First-principles data

rhombohedral NaLiTiTeO6 (No. 146) by mBJ (remark: doubtful) => directionally averaged hole effective mass (harmonic mean) 5.559 m0